First-principles data

vacancy-compensated Mg-doped Pca2₁ ZrO₂, Mg on 3.12% of cation sites and vacancies on 1.56% of O sites ((111)-oriented film, ε = +1% (biaxial), one Zr₃₁MgO₆₃ special quasirandom structure, monodomain, x1 along the long cell axis, x3 along P referenced to fluorite) was studied in GGA-PBEsol (remark: not checked against measurements), where its elastic stiffness constant C11 equals 311 GPa, its elastic stiffness constant C22 equals 356 GPa, its elastic stiffness constant C33 equals 358 GPa, its elastic stiffness constant C23 equals 117 GPa, its elastic stiffness constant C13 equals 94 GPa and its elastic stiffness constant C12 equals 119 GPa.
Within GGA-PBEsol, Gd-substituted wurtzite GaN (8.33% cation-site substitution) ((0001) film, +1% biaxial strain, one Ga₄₄Gd₄N₄₈ SQS, single-domain) (remark: not checked against measurements) is found to have an elastic stiffness constant C11 of 289 GPa, an elastic stiffness constant C12 of 115 GPa, an elastic stiffness constant C13 of 98 GPa, an elastic stiffness constant C33 of 301 GPa and an elastic stiffness constant C44 of 83 GPa.
wurtzite AlN with Mg on 8.33% of the cation sites and Ti on 8.33% of the cation sites ((0001) film at -1% biaxial strain, one quasi-random Al40Mg4Ti4N48 cell, single domain) was studied in r²SCAN+rVV10 (remark: not checked against measurements), where its elastic stiffness constant C11 equals 384 GPa, its elastic stiffness constant C12 equals 155 GPa, its elastic stiffness constant C13 equals 117 GPa, its elastic stiffness constant C33 equals 341 GPa and its elastic stiffness constant C44 equals 107 GPa.
Within GGA-PBEsol, Gd-substituted wurtzite GaN (16.7% cation-site substitution) (fully relaxed, single Ga₄₀Gd₈N₄₈ SQS, single domain) (remark: not checked against measurements) is found to have an elastic stiffness constant C11 of 269 GPa, an elastic stiffness constant C12 of 125 GPa, an elastic stiffness constant C13 of 108 GPa, an elastic stiffness constant C33 of 271 GPa and an elastic stiffness constant C44 of 70 GPa.
Within LDA, polar orthorhombic (Pca21) ZrO₂ ((011)-oriented film, ε = 0% (biaxial), monodomain, x1 along the long cell axis, x3 along P referenced to fluorite) (remark: not checked against measurements) is found to have an elastic stiffness constant C11 of 405 GPa, an elastic stiffness constant C22 of 394 GPa, an elastic stiffness constant C33 of 373 GPa, an elastic stiffness constant C23 of 133 GPa, an elastic stiffness constant C13 of 129 GPa and an elastic stiffness constant C12 of 167 GPa.
polar orthorhombic (Pca21) HfO2 with Gd on 6.25% of the cation sites and compensating vacancies on 1.56% of the O sites ((111) film at -3% biaxial strain, one quasi-random Hf30Gd2O63 cell, single domain, axis 1 the long one and 3 along the polarization as counted from fluorite) was studied in r²SCAN+rVV10 (remark: not checked against measurements), where its elastic stiffness constant C11 equals 440 GPa, its elastic stiffness constant C22 equals 412 GPa, its elastic stiffness constant C33 equals 396 GPa, its elastic stiffness constant C23 equals 142 GPa, its elastic stiffness constant C13 equals 154 GPa and its elastic stiffness constant C12 equals 191 GPa.
Hf₀.₅Zr₀.₅O₂ in the polar orthorhombic Pca2_1 structure with Y replacing 6.25% and Gd replacing 6.25% of the cations, charge-balanced by vacancies on 3.12% of the O sites (σ = 0, Hf₁₄Zr₁₄Y₂Gd₂O₆₂ SQS (one configuration), monodomain, direction 1 = longest axis, direction 3 = +P defined from the fluorite structure) was studied in GGA-PBEsol (remark: not checked against measurements), where its elastic stiffness constant C11 equals 317 GPa, its elastic stiffness constant C22 equals 363 GPa, its elastic stiffness constant C33 equals 366 GPa, its elastic stiffness constant C23 equals 129 GPa, its elastic stiffness constant C13 equals 113 GPa and its elastic stiffness constant C12 equals 141 GPa.
Within GGA-PBEsol, ZrO₂ in the polar orthorhombic Pca2_1 structure with Gd replacing 3.12% and Sc replacing 3.12% of the cations, charge-balanced by vacancies on 1.56% of the O sites (σ = 0, Zr₃₀GdScO₆₃ SQS (one configuration), monodomain, direction 1 = longest axis, direction 3 = +P defined from the fluorite structure) (remark: not checked against measurements) is found to have an elastic stiffness constant C11 of 348 GPa, an elastic stiffness constant C22 of 363 GPa, an elastic stiffness constant C33 of 360 GPa, an elastic stiffness constant C23 of 126 GPa, an elastic stiffness constant C13 of 113 GPa and an elastic stiffness constant C12 of 143 GPa.
Within r²SCAN+rVV10, La-substituted wurtzite Al₀.₇₅Sc₀.₂₅N (16.7% cation-site substitution) ((0001) film, -3% biaxial strain, one Al₂₈Sc₁₂La₈N₄₈ SQS, single-domain) (remark: not checked against measurements) is found to have an elastic stiffness constant C11 of 224 GPa, an elastic stiffness constant C12 of 142 GPa, an elastic stiffness constant C13 of 114 GPa, an elastic stiffness constant C33 of 265 GPa and an elastic stiffness constant C44 of 48 GPa.
Within LDA, vacancy-compensated Mg-doped Pca2₁ HfO₂, Mg on 3.12% of cation sites and vacancies on 1.56% of O sites ((111)-oriented film, ε = -2% (biaxial), one Hf₃₁MgO₆₃ special quasirandom structure, monodomain, x1 along the long cell axis, x3 along P referenced to fluorite) (remark: not checked against measurements) is found to have an elastic stiffness constant C11 of 451 GPa, an elastic stiffness constant C22 of 420 GPa, an elastic stiffness constant C33 of 401 GPa, an elastic stiffness constant C23 of 148 GPa, an elastic stiffness constant C13 of 153 GPa and an elastic stiffness constant C12 of 192 GPa.
Within GGA-PBEsol, Al₀.₆₇Sc₀.₃₃N (wurtzite), O content 12.5% of anion sites, compensating cation vacancies 4.17% of cation sites (fully relaxed, single Al₃₀Sc₁₆N₄₂O₆ SQS, single domain) (remark: not checked against measurements) is found to have an elastic stiffness constant C11 of 265 GPa, an elastic stiffness constant C12 of 137 GPa, an elastic stiffness constant C13 of 116 GPa, an elastic stiffness constant C33 of 167 GPa and an elastic stiffness constant C44 of 90 GPa.
polar orthorhombic (Pca21) ZrO₂ with Ce on 6.25% of the cation sites ((001)-oriented film, ε = -3% (biaxial), one Zr₃₀Ce₂O₆₄ special quasirandom structure, monodomain, x1 along the long cell axis, x3 along P referenced to fluorite) was studied in r²SCAN+rVV10 (remark: not checked against measurements), where its elastic stiffness constant C11 equals 454 GPa, its elastic stiffness constant C22 equals 382 GPa, its elastic stiffness constant C33 equals 414 GPa, its elastic stiffness constant C23 equals 160 GPa, its elastic stiffness constant C13 equals 150 GPa and its elastic stiffness constant C12 equals 216 GPa.
Within GGA-PBEsol, polar orthorhombic (Pca21) Hf₀.₅Zr₀.₅O₂ with Ce on 18.8% of the cation sites (σ = 0, Hf₁₃Zr₁₃Ce₆O₆₄ SQS (one configuration), monodomain, direction 1 = longest axis, direction 3 = +P defined from the fluorite structure) (remark: not checked against measurements) is found to have an elastic stiffness constant C11 of 337 GPa, an elastic stiffness constant C22 of 378 GPa, an elastic stiffness constant C33 of 372 GPa, an elastic stiffness constant C23 of 140 GPa, an elastic stiffness constant C13 of 122 GPa and an elastic stiffness constant C12 of 146 GPa.
vacancy-compensated Sc-doped Pca2₁ ZrO₂, Sc on 18.8% of cation sites and vacancies on 4.69% of O sites (σ = 0, Zr₂₆Sc₆O₆₁ SQS (one configuration), monodomain, direction 1 = longest axis, direction 3 = +P defined from the fluorite structure) was studied in r²SCAN+rVV10 (remark: not checked against measurements; a more distorted form of the stress-free polar phase is lower), where its elastic stiffness constant C11 equals 304 GPa, its elastic stiffness constant C22 equals 381 GPa, its elastic stiffness constant C33 equals 395 GPa, its elastic stiffness constant C23 equals 130 GPa, its elastic stiffness constant C13 equals 103 GPa and its elastic stiffness constant C12 equals 143 GPa.
polar orthorhombic (Pca21) ZrO2 with uncompensated vacancies on 1.56% of the O sites ((001) film at -2% biaxial strain, Zr32O63 cell, single domain, axis 1 the long one and 3 along the polarization as counted from fluorite) was studied in r²SCAN (remark: not checked against measurements), where its elastic stiffness constant C11 equals 429 GPa, its elastic stiffness constant C22 equals 388 GPa, its elastic stiffness constant C33 equals 394 GPa, its elastic stiffness constant C23 equals 142 GPa, its elastic stiffness constant C13 equals 131 GPa and its elastic stiffness constant C12 equals 190 GPa.
wz-GaN:Zn,Sn with 4.17% Zn and 4.17% Sn as percentages of all cation sites (fully relaxed, single Ga₄₄Zn₂Sn₂N₄₈ SQS, single domain) was studied in r²SCAN (remark: not checked against measurements), where its elastic stiffness constant C11 equals 349 GPa, its elastic stiffness constant C12 equals 130 GPa, its elastic stiffness constant C13 equals 95 GPa, its elastic stiffness constant C33 equals 384 GPa and its elastic stiffness constant C44 equals 93 GPa.
Within LDA, wurtzite GaN with Ca on 6.25% of the cation sites and compensating vacancies on 2.08% of the N sites (stress-free, one quasi-random Ga45Ca3N47 cell, single domain) (remark: not checked against measurements) is found to have an elastic stiffness constant C11 of 310 GPa, an elastic stiffness constant C12 of 122 GPa, an elastic stiffness constant C13 of 97 GPa, an elastic stiffness constant C33 of 336 GPa and an elastic stiffness constant C44 of 82 GPa.
vacancy-compensated Ca-doped Pca2₁ HfO₂, Ca on 3.12% of cation sites and vacancies on 1.56% of O sites ((001)-oriented film, ε = -1% (biaxial), one Hf₃₁CaO₆₃ special quasirandom structure, monodomain, x1 along the long cell axis, x3 along P referenced to fluorite) was studied in GGA-PBEsol (remark: not checked against measurements), where its elastic stiffness constant C11 equals 410 GPa, its elastic stiffness constant C22 equals 388 GPa, its elastic stiffness constant C33 equals 397 GPa, its elastic stiffness constant C23 equals 138 GPa, its elastic stiffness constant C13 equals 132 GPa and its elastic stiffness constant C12 equals 173 GPa.
Within HSE06, vacancy-compensated Mn-doped Pca2₁ HfO₂, Mn on 9.38% of cation sites and vacancies on 4.69% of O sites (σ = 0, Hf₂₉Mn₃O₆₁ SQS (one configuration), monodomain, direction 1 = longest axis, direction 3 = +P defined from the fluorite structure) (remark: not checked against measurements; the polar phase is strongly distorted) is found to have an elastic stiffness constant C11 of 296 GPa, an elastic stiffness constant C22 of 386 GPa, an elastic stiffness constant C33 of 395 GPa, an elastic stiffness constant C23 of 121 GPa, an elastic stiffness constant C13 of 80 GPa and an elastic stiffness constant C12 of 108 GPa.
Within LDA, polar orthorhombic (Pca21) HfO2 with Ce on 12.5% of the cation sites, with the dopants clustered on neighbouring sites (stress-free, Hf28Ce4O64 cell, single domain, axis 1 the long one and 3 along the polarization as counted from fluorite) (remark: not checked against measurements) is found to have an elastic stiffness constant C11 of 395 GPa, an elastic stiffness constant C22 of 405 GPa, an elastic stiffness constant C33 of 392 GPa, an elastic stiffness constant C23 of 146 GPa, an elastic stiffness constant C13 of 139 GPa and an elastic stiffness constant C12 of 166 GPa.
Within LDA, In,Nb-codoped polar orthorhombic HfO₂ (Pca2₁) with 6.25% In and 6.25% Nb on the cation sites (σ = 0, Hf₂₈In₂Nb₂O₆₄ SQS (one configuration), monodomain, direction 1 = longest axis, direction 3 = +P defined from the fluorite structure) (remark: not checked against measurements) is found to have an elastic stiffness constant C11 of 409 GPa, an elastic stiffness constant C22 of 408 GPa, an elastic stiffness constant C33 of 392 GPa, an elastic stiffness constant C23 of 140 GPa, an elastic stiffness constant C13 of 128 GPa and an elastic stiffness constant C12 of 166 GPa.
wurtzite-structure Al₀.₇₅Sc₀.₂₅N with 6.25% cation-site occupancy by silicon and 2.08% charge-compensating metal-site vacancies ((0001) film, +2% biaxial strain, one Al₃₂Sc₁₂Si₃N₄₈ SQS, single-domain) was studied in r²SCAN (remark: not checked against measurements), where its elastic stiffness constant C11 equals 299 GPa, its elastic stiffness constant C12 equals 122 GPa, its elastic stiffness constant C13 equals 113 GPa, its elastic stiffness constant C33 equals 198 GPa and its elastic stiffness constant C44 equals 112 GPa.
Within r²SCAN+rVV10, La,Nb-codoped polar orthorhombic HfO₂ (Pca2₁) with 12.5% La and 12.5% Nb on the cation sites (σ = 0, Hf₂₄La₄Nb₄O₆₄ SQS (one configuration), monodomain, direction 1 = longest axis, direction 3 = +P defined from the fluorite structure) (remark: not checked against measurements) is found to have an elastic stiffness constant C11 of 250 GPa, an elastic stiffness constant C22 of 357 GPa, an elastic stiffness constant C33 of 302 GPa, an elastic stiffness constant C23 of 116 GPa, an elastic stiffness constant C13 of 61 GPa and an elastic stiffness constant C12 of 107 GPa.
wz-AlN:Mg,Ti with 16.7% Mg and 16.7% Ti as percentages of all cation sites ((0001) film, -1% biaxial strain, one Al₃₂Mg₈Ti₈N₄₈ SQS, single-domain) was studied in r²SCAN (remark: not checked against measurements), where its elastic stiffness constant C11 equals 344 GPa, its elastic stiffness constant C12 equals 147 GPa, its elastic stiffness constant C13 equals 119 GPa, its elastic stiffness constant C33 equals 290 GPa and its elastic stiffness constant C44 equals 97 GPa.